zinc-blende AlP (F-43m), Sn on P's site | r2SCAN (remark: this charge state isn't settled) | distance from the Sn atom to its nearest neighbour, Al (charge +2) 2.58 Å | displacement of the Sn atom from the lattice site (charge +2) 0.20 Å
an extra K atom in hydrogenated amorphous carbon (a-C:H) with 36% H, Fermi level at mid-gap | DD-PBE0 on r2SCAN geometries (remark: not checked against measurements; the glass is a bond-switching model) | most stable charge state 1 e
bare Co(0001), band of the S-C stretch of CH2 bonded to C and S (mixed with the skeletal bend at CH2 bonded to C and S; one mode per cell) at the reacting site after the step EtSH → SEt* + H* (EtSH dissociates at a bond to H), 0.8 nm² cell | r2SCAN+rVV10 (remark: the product may have lower forms) | mean length of the stretching bonds 1.850 Å | Cartesian force constant between the bond's two atoms (along the bond) 7.3 eV/Å² | share of the named motion in the band 50 %
fluorinated (-111) surface of monoclinic HfO2 with 18.3 F atoms per nm², ligand transfer F* + Ga(CH3)3 → CH3* + GaF(CH3)2, which hands CH3 to a top Hf atom (originally bonded to 5 F and 3 O), simulation cell with a 1.31 nm² cross-section parallel to the surface | transition-state theory on rev-vdW-DF2//r2SCAN+rVV10 (remark: r2SCAN+rVV10 missed its lab check on barriers; a lower path may exist; the products lie above the transition state; the starting site has a lower form; the surface is metastable, as it has a lower form) | log10 of the rate of crossing the barrier in s⁻¹ (from the gas at 1 Torr, per free site, 150 °C) -4.7 | log10 of the rate of crossing the barrier in s⁻¹ (from the gas at 1 Torr, per free site, 250 °C) -3.9 | log10 of the rate of crossing the barrier in s⁻¹ (from the gas at 1 Torr, per free site, 350 °C) -3.4 | log10 of the rate constant of crossing the barrier in s⁻¹ (from the adsorbed state, 150 °C) 3.1 | log10 of the rate constant of crossing the barrier in s⁻¹ (from the adsorbed state, 250 °C) 4.6 | log10 of the rate constant of crossing the barrier in s⁻¹ (from the adsorbed state, 350 °C) 5.6
the product complex of the gas-phase reaction Si(CH3)2(N(CH3)2)2 + Si(NH2)(OSiH3)3 → Si(CH3)2(N(CH3)2)(NHSi(OSiH3)3) + HN(CH3)2, singlet; second reactant: a molecular model of an amino group on oxide; surface modeled: silicon oxynitride | ωB97X-D3(BJ) | Si-N distance (bond that the reaction breaks) 4.23 Å | Si-N Mayer bond order (bond that the reaction breaks) 0.00 | H-N distance (bond that the reaction breaks) 3.57 Å | H-N Mayer bond order (bond that the reaction breaks) 0.00 | Si-N distance (bond that the reaction forms) 1.72 Å | Si-N Mayer bond order (bond that the reaction forms) 1.10
single Mo dopant replacing a host atom 4.4 Å under the Ru(10-11) surface | rev-vdW-DF2 (remark: this method missed its lab check on pure metals) | substitution energy (Mo taken from solid Mo, Ru returned to solid Ru) -0.28 eV
amorphous 2:2:1 indium-gallium-zinc oxide, Zn atom (neighbours O at 1.96, 2.01, 2.02, 2.15 and 2.23 Å; nearest metal Ga at 2.89 Å), non-defective cell, melt-quench realization 3 | r2SCAN ΔSCF (remark: not checked against measurements; a learned potential made the glass) | core-level Zn 2p binding-energy shift (relative to its element's mean in the defect-free film) 0.00 eV
gas-phase reaction Ni(MeCp)2 + NH3 → Ni(MeCp)(NH2) + MeCpH | ωB97M(2)//PBE0-D3(BJ) (remark: not checked against measurements) | reaction enthalpy at 298 K 148.1 kJ/mol
hydroxylated α-cristobalite SiO2(101) (single silanols, 4.9 OH/nm²), band of the Si-H stretch of SiH2 bonded to two O (2 modes per cell) at the reacting site after the step O-SiH3* + H2O → O-SiH2(OH)* + H2 (earlier: SiH3(NiPr2) binds at O-H and loses NiPr2 as HNiPr2), cell covering 1.6 square nanometres | r2SCAN+rVV10 (remark: such values missed their lab check in r2SCAN+rVV10; the product may have lower forms) | harmonic wavenumber (intensity-weighted mean) 2257 cm-1 | anharmonic wavenumber (Morse estimate) 2182 cm-1 | harmonic wavenumber with D in place of H 1624 cm-1
pristine TiN (100) facet, C atom (bonded to 2 H and 2 C; 3.2 Å above the adsorbate-free surface's top heavy atom) of intact adsorbed butanal, adsorbed at a surface density of 0.86 × 10¹⁴ per cm² | PBEsol ΔSCF on r2SCAN+rVV10 geometries (remark: its lab check passed, but had no case like this; the hole is probably overscreened in this small cell) | core-level C 1s binding energy (from the Fermi level, calibrated to one measured line) 285.12 eV
bare Ta(110), Cl atom (bonded to 3 Ta of the surface) of reacted HCl (split into Cl (on Ta) and H (on Ta)), coverage 0.81 per nm² | RPBE ΔSCF on r2SCAN+rVV10 geometries (remark: not checked against measurements; other products may be lower) | core-level Cl 2p3/2 binding-energy shift (relative to Cl bonded to H in gaseous HCl, after adding the adsorbate-free surface's work function) -2.93 eV
bare Si0.5Ge0.5(100), with buckled dimers (p(2×2)), recoil ejection of Ge from the surface, kick 50° from the outward normal at a random open azimuth to the Ge atom, which has 2 Ge-Ge and 1 Ge-Si bonds to the surface and is outermost, 1.22 nm² cell at 0 K | r2SCAN molecular dynamics (remark: not checked against measurements) | outward kinetic energy left to the Ge once it has escaped (estimated after a recoil of 11.74 eV) 0.24 eV | outward kinetic energy left to the Ge once it has escaped (estimated after a recoil of 12.39 eV) 0.57 eV
the gas-phase dissociative ionization e⁻ + AlH(nBu) → AlH + nBu⁺ (rearranged) + 2 e⁻ | CCSD(T)//ωB97X-D3(BJ) (remark: not checked against measurements) | thermochemical threshold energy at 0 K 8.87 eV
isolated Sn⁰–Ta⁰ atom pair, energies in the center-of-mass system, classical scattering by the repulsive branch of the lowest state identified | scalar-relativistic MP2 (remark: not checked against measurements; less sure, as one determinant describes the pair poorly) | momentum-transfer cross section (at 100 eV) 5.52 Å²
amorphous 1:1:4 indium-gallium-zinc oxide, O atom (bonded to 2 In and 1 Zn; 2.62 Å from the defect) at an O vacancy holding two H (charge +2; as one H on metal and a hydroxyl; the missing O was bonded to 2 Ga and 1 Zn; nearest metals Ga at 1.8 Å, Zn at 1.9 Å, Ga at 2.0 Å, Ga at 3.2 Å and Ga at 3.4 Å) | HSE06 on r2SCAN geometries (remark: such values missed their lab check; a learned potential made the glass) | quadrupole coupling C_Q of ¹⁷O 4.78 MHz
the gas-phase reaction AuCl(PEt3) → AuCl + PEt3 | a collision-limit estimate on r2SCAN-D4//PBE0-D3(BJ) (remark: not checked against measurements) | log10 of an upper bound on the high-pressure rate constant in s⁻¹ (200 °C) -17.5 | log10 of an upper bound on the high-pressure rate constant in s⁻¹ (300 °C) -11.2 | log10 of an upper bound on the high-pressure rate constant in s⁻¹ (400 °C) -6.8
4H-SiC, indium substituting for carbon, 4H, C(h) site, q = -1 | PBEsol (remark: from a small supercell, whose images affect the defect strongly) | distance from In to Si (the 3 nearest Si) 2.26 Å | stretching force constant between In and Si (the 3 nearest Si) 15.9 eV/Å² | distance from In to Si (the 4th nearest Si) 2.28 Å | stretching force constant between In and Si (the 4th nearest Si) 14.6 eV/Å²
electron-attachment-induced cleavage of vapor-phase ReO2F into neutral ReOF and the atomic oxygen anion | B2GP-PLYP-D3(BJ)//ωB97X-D3(BJ) (remark: not checked against measurements) | thermochemical threshold energy at 0 K 5.78 eV
OsAl (Pm-3m), substitutional N (N_Al) in the off-centre configuration | r2SCAN (remark: not checked against measurements) | formation energy relative to that of N's most stable site (extreme Os-rich limit, where a native defect costs no energy) 1.82 eV | formation energy relative to that of N's most stable site (extreme Al-rich limit, where a native defect costs no energy) 2.78 eV | formation energy relative to that of N's most stable site (chemical potentials midway between their two extremes) 2.30 eV
a-Al2O3 surface, F surface density 7.2 nm⁻², reaction Al* + 3 F* + 3 SiCl4(g) → Al vacancy + AlCl3(g) + 3 SiFCl3(g) at a top Al atom (originally bonded to 2 O and 2 F), simulation cell with a 1.11 nm² cross-section parallel to the surface | ωB97M-V//r2SCAN+rVV10 (remark: r2SCAN+rVV10 missed its lab check on which materials etch; one patch of a glass that a learned potential made; the surface is metastable, as it has a lower form) | overall reaction energy per atom removed 2.25 eV
splitting of Pt(CH3)(CO)* into co-products Pt(CH3)* and CO* on the (111) face of platinum | harmonic transition-state theory on r2SCAN+rVV10//rev-vdW-DF2 (remark: the same calculation in rev-vdW-DF2 missed its lab check on barriers) | log10 of the forward rate constant in s⁻¹ (200 °C) 9.6 | log10 of the forward rate constant in s⁻¹ (300 °C) 10.2 | log10 of the forward rate constant in s⁻¹ (400 °C) 10.6 | log10 of the backward rate constant in s⁻¹ (300 °C, per site at unit coverages) 9.7
gaseous InMe2(Me-amd), name: (N,N'-dimethylacetamidinato)dimethylindium | ωB97M-V without VV10//ωB97X-D3(BJ) | dipole moment 2.25 D
bare Rh(111), Zr atom (bonded to 4 N, and to 3 Rh of the surface) of intact adsorbed Zr(NMe2)4, coverage 1.01 per nm² | r2SCAN on r2SCAN+rVV10 geometries | Bader charge of Zr (ground state) 2.21 e | Bader charge of Zr (with the core hole, counting its charge) 1.99 e | adsorbate's gain of Bader electrons with the core hole (which overstates the charge transfer) 0.96
BN* dissociation into B* + N* over Si-terminated IrSi(011) (axis order b < a < c) | RPBE//rev-vdW-DF2 | activation barrier from the adsorbed reactant 2.70 eV
beta-Si3N4 (P63/m), interstitial Au, charge -2, spin 1/2, about Cs symmetry, nucleus: Si with 5 N at 1.73 to 2.05 Å, 3.58 Å from the atom with the most spin | HSE06 (remark: this charge is never the stable one) | net spin on the atom (in its Voronoi cell) 0.012 electrons | net s spin on the atom (in its PAW sphere) 0.001 electrons | net p spin on the atom (in its PAW sphere) 0.005 electrons | net d spin on the atom (in its PAW sphere) 0.003 electrons
ZrSiTe (P4/nmm), r2SCAN structure | PBEsol (remark: without dispersion, so weakly bound layers or chains may lie too far apart) | product ρλ of resistivity and mean free path (constant mean free path, along a) 20.6 ×10⁻¹⁶ Ω m² | product ρλ of resistivity and mean free path (constant mean free path, along c) 153 ×10⁻¹⁶ Ω m² | product ρλ of resistivity and mean free path (constant mean free path, from the conductivity's mean over directions) 29.0 ×10⁻¹⁶ Ω m²
gas-phase dissociative electron attachment e⁻ + VO(OiPr)3 → V(OiPr)3⁻ + O | r2SCAN-D4//ωB97X-D3(BJ) (remark: not checked against measurements) | thermochemical threshold energy at 0 K 6.16 eV
MoCp(CO)2 adsorbed on Mo(321) | RPBE//rev-vdW-DF2 (remark: the same calculation in rev-vdW-DF2 missed its lab check) | formation energy (against Mo(s), CH4(g), H2O(g) and H2(g)) 7.62 eV
Nb5Cu4Si4 (I4/m), crystal structure from r2SCAN | LAK + Boltzmann transport with a constant relaxation time (remark: the same calculation in r2SCAN missed its lab check on Hall coefficients for a constant mean free path) | ordinary weak-field Hall coefficient at 295 K (negative if electron-like) (field along a) 1.28 ×10⁻¹⁰ m³/C | ordinary weak-field Hall coefficient at 295 K (negative if electron-like) (field along c) -11.6 ×10⁻¹⁰ m³/C | ordinary weak-field Hall coefficient at 295 K (negative if electron-like) (averaged over directions) -3.00 ×10⁻¹⁰ m³/C
oxygen vacancy defect in an amorphous HfO2 capacitor with top and bottom Pt(111) electrodes, 3.7 angstrom from the electrode's outer atomic plane at interface no. 2, inside non-crystalline HfO2, bonding partners 4 Hf, 9.9×10¹³ per square centimetre | HSE06 (remark: one site in one model; includes another atom's leaving its site; includes a wider rearrangement of the stack; run without spin; not checked against measurements) | formation energy at the electrode's Fermi level (against O2 molecules) 2.11 eV | scavenging energy to move this site's O into the electrode (negative if favourable) (between the electrode's inner atoms) 3.07 eV | energy to move this site's O to the nearer interface (negative if favourable) 0.91 eV
rutile modification of TiO2, (001) film biaxially strained by -3%, space group P42/mnm, indexed on the ideal rutile cell with a ≤ b | PBEsol (remark: the same calculation in r2SCAN+rVV10 missed its lab check; r2SCAN+rVV10 missed a lab check of how strain shifts anatase's soft mode; undoped rutile TiO2 comes out much too soft) | soft-mode frequency along a 128 cm-1 | soft-mode frequency along b 128 cm-1 | soft-mode frequency along c 115 cm-1 | soft-mode share of the ionic permittivity along a 0.96 | soft-mode share of the ionic permittivity along b 0.96 | soft-mode share of the ionic permittivity along c 1
Y2Pd2In (P4/mbm), r2SCAN structure | r2SCAN + SOC | mean Fermi velocity 4.90 ×10⁵ m/s